At the HSE06 level, Sn_Ga defect near the interface between amorphous Al2O3 and the amorphous InGa3Zn2O8 beneath it (0.7 Å into the amorphous InGa3Zn2O8 from interface 1) (remark: one site in one model; a metastable level; the glass itself may hold the carrier; includes a wider rearrangement of the stack; this method missed its lab check) shows a 0/-1 CTL referenced to the VBM of amorphous InGa3Zn2O8 of 2.28 eV. At the HSE06 level, Mg_Ga defect near the interface between amorphous HfO2 and the amorphous InGa3Zn2O8 beneath it (2.9 Å into the amorphous InGa3Zn2O8 from interface 1) (remark: one site in one model; this method missed its lab check) shows a +1/0 CTL referenced to the VBM of amorphous InGa3Zn2O8 of 1.44 eV and a 0/-1 CTL referenced to the VBM of amorphous InGa3Zn2O8 of 1.51 eV.